DFT results

| Crystal | Symmetry | System | Functional | Average outward displacement of the defect's nearest neighbors [angstrom] | Maximum displacement of a host atom from its unrelaxed position [angstrom] |
|---|---|---|---|---|---|
| WMo<sub>3</sub>Se<sub>5</sub>Te<sub>3</sub> | P3m1 | neutral V<sub>Se</sub> defect (site 2 of 5), 36-atom simulation cell | rev-vdW-DF2 | -0.137 | 0.155 |
| indium antimonide-I | - | neutral V<sub>In</sub> defect, 32-atom simulation cell | DFT-r2SCAN | -0.393 | 0.393 |
| hcp rhenium | - | neutral V<sub>Re</sub> defect, 36-atom simulation cell | DFT-PBE | -0.023 | 0.038 |
| SnGeSi<sub>2</sub>O<sub>8</sub> | Cmm2 | neutral Sn<sub>Si</sub> defect (site 1 of 2), 24-atom simulation cell | DFT-PBEsol | 0.168 | 0.215 |